Computed values

At the rev-vdW-DF2 level, a 5-layer stack of WSe2 in AbA BcB AbA BcB CbC stacking (stacking sequence read from the bottom up, capital letters denote anions) (remark: not checked against measurements) shows a vertical distance between the adjacent surface atomic planes of layers 1 and 2, counted from the bottom of 3.184 angstrom, a vertical distance between the adjacent surface atomic planes of layers 2 and 3, counted from the bottom of 3.186 angstrom, a vertical distance between the adjacent surface atomic planes of layers 3 and 4, counted from the bottom of 3.186 angstrom and a vertical distance between the adjacent surface atomic planes of layers 4 and 5, counted from the bottom of 3.176 angstrom.

At the PBE0-D3(BJ)//ωB97X-D3(BJ) level, the gas-phase dissociative electron attachment e⁻ + ZnMeEt → ZnEt⁻ + CH3 (remark: not checked against measurements) shows a reaction threshold energy from thermochemistry at 0 K of 2.27 eV.

At the ωB97M-V/SMD//B3LYP-D4 with no outer waters level, [Ga(HCO3)(OH)(H2O)4]⁺(aq) (octahedral, singlet, ligand bound by 1 O, protonated at O; ligand, in any protonation state: carbonate) shows an orbital energy of the HOMO of -10.817 eV, an E_LUMO (possibly a diffuse state) of 0.338 eV, a solvation free energy (continuum model) of -391.6 kJ mol⁻¹ and a dipole moment about the center of mass of 12.70 D.

According to harmonic transition-state theory on RPBE//rev-vdW-DF2, the reaction SiI(CH3)3* → Si(CH3)3* + I* on Mo(110) has a log10(k_f/s⁻¹) at 200 °C of 9.1, a log10(k_f/s⁻¹) at 300 °C of 9.7, a log10(k_f/s⁻¹) at 400 °C of 10.1, a lg(k_rev/s⁻¹) at 300 °C, site-normalised, unit coverages of -0.6 and a reactive sticking coefficient at 300 °C (log10) of -5.8.

At the rev-vdW-DF2 level, Al substituting for one Si atom in the top layer of Si/Ti-terminated Ti5Si3(0001) shows a Δz of Al from the topmost clean-surface atoms (positive outward) of 0.39 angstrom, an Al offset from the lattice site of 0.40 angstrom, a shortest d(Al–Ti) of 2.67 angstrom, an Al Bader charge of -0.72 e and a maximum host-atom displacement Δr_max of 0.22 angstrom.

At the rev-vdW-DF2//r²SCAN+rVV10 level, SiH2 adsorbate on the (0001) surface of α-quartz SiO2 with a geminal silanol coverage of 9.7 per nm² (molecularly adsorbed at 0.70 per nm²) (remark: the same calculation in r2SCAN+rVV10 missed its lab check) shows an electronic adsorption energy ΔE_ads, exothermic negative of -1.06 eV.

According to DFT-r2SCAN, monoclinic ZrO2 (P21/c) alloyed with Sn at 6.25% of the metal sites (unstressed, disorder represented by a single Zr30Sn2O64 quasirandom cell) has an ε_r^S (static, mean) of 20.0, an ε_min^S (static, smallest principal value) of 16.4, an intermediate principal static dielectric constant (strain-clamped) of 20.8 and a largest principal static ε_r at constant strain of 22.8.

At the harmonic transition-state theory on optB88-vdW//rev-vdW-DF2 level, splitting of CHCC* into co-products CH* and C2* on the (0001) face of cobalt (remark: the same calculation in rev-vdW-DF2 missed its lab check on barriers) shows a log10(k_f/s⁻¹) at 200 °C of 1.9, a log10(k_f/s⁻¹) at 300 °C of 3.8, a log10(k_f/s⁻¹) at 400 °C of 5.1 and a lg(k_rev/s⁻¹) at 300 °C, site-normalised, unit coverages of 4.6.

At the ωB97X-D3(BJ) level, gaseous HfClBr2⁻ (singlet, anion of: dibromochlorohafnium) shows an ω_harm (mode 1 of 6, numbered by increasing wavenumber) of 30 cm⁻¹, an ω_harm (mode 2 of 6, numbered by increasing wavenumber) of 43 cm⁻¹, an ω_harm (mode 3 of 6, numbered by increasing wavenumber) of 61 cm⁻¹, an ω_harm (mode 4 of 6, numbered by increasing wavenumber) of 209 cm⁻¹, an ω_harm (mode 5 of 6, numbered by increasing wavenumber) of 232 cm⁻¹ and an ω_harm (mode 6 of 6, numbered by increasing wavenumber) of 328 cm⁻¹.

According to r²SCAN+rVV10, Al(NMe2)3 adsorbed on Si(100)-(2×1), with one H on each dimer atom (molecularly adsorbed at 0.85 per nm²) (remark: at best metastable, as a reacted form is lower in r2SCAN+rVV10) has a net Bader charge of the adsorbate of 0.02 e and an adsorption-induced change in vacuum level, ΔE_vac of -0.14 eV.

According to HSE06 band edges on the r²SCAN+rVV10 line-up, a tetragonal PbTiO3(001) film (space group P4mm) between two short-circuited RuO2-terminated SrRuO3(001) electrodes (17 cation planes thick, ending in PbO, cubic perovskite SrRuO3 strained to fit the film, abrupt single-domain model, with Sr in place of all the outermost cations at its top interface, polarized away from the top interface) (remark: this method missed its lab check; sensitive to spin; a band edge is near the Fermi level in r2SCAN+rVV10, so carriers may spill into the film) has an E_C − E_F at the interface that the polarisation points away from of 2.15 eV, an electron Schottky barrier height with polarization pointing toward the interface of 0.67 eV, a hole SBH at the interface on the tail side of the polarization vector of 0.70 eV and a hole Schottky barrier height with polarization pointing toward the interface of 2.18 eV.

At the DFT-r2SCAN level, Si (Fd-3m) with Te on 1.85% of the Si sites (9.2×10²⁰ cm⁻³) (periodic array of neutral dopants, at the undoped r2SCAN lattice, no spin-orbit coupling) (remark: not checked against measurements) shows an E_F relative to the CB edge (undoped host, rigid bands, equal number of added electrons) of 0.384 eV and a Fermi-level density of states N(E_F) for the same number of electrons in rigid host bands of 8.4e+21 per eV per cm³.

At the PBEsol on r²SCAN geometries level, the model's only Zr atom bonded to five O and one Ti in the orthorhombic Hf0.5Zr0.5O2 in a stack of Hf0.5Zr0.5O2 (orthorhombic) between TiN(111) contacts (remark: atoms' shifts narrowly missed their lab check; one small model of the interface; the stack's own moments are left out; the shift's zero is unsure by a few tenths of an eV) shows an initial-state Zr 3d binding-energy shift (relative to the mean line 3 to 5.5 Å from the metal in the orthorhombic Hf0.5Zr0.5O2) of -1.07 eV.

At the HSE06 on r²SCAN geometries level, an O atom (bonded to 2 In and 1 Zn at 1.92 to 2.05 Å) in reduced-density amorphous InGaZnO4 (ρ = 5.24 g cm⁻³) (defect-free, melt-quenched sample 1) (remark: such values missed their lab check; a learned potential made the glass; the sign means little, as η is near 1) shows a ¹⁷O quadrupole coupling constant (C_Q) of -5.60 MHz.

At the DD-RSH-CAM level, Se_N in h-BN (remark: this method missed its lab check) shows a (+/0) charge transition level above the VBM of 4.73 eV, a donor ionization energy (+/0) of 2.00 eV, an acceptor ionization energy (0/-) of 5.20 eV and a (0/-) charge transition level below the CBM of 1.53 eV.

At the PBE0-D3(BJ) on r²SCAN+rVV10 geometries level, one Ne atom in glassy Si2N2O (at the minimum-energy site of one simulation cell, centre 2.74 Å from the closest atom of the guest-free glass, closest contact Ne···O = 2.76 Å) (remark: not checked against measurements; a learned potential made the glass) shows an incorporation energy relative to the isolated gas species (negative if bound) of -0.02 eV.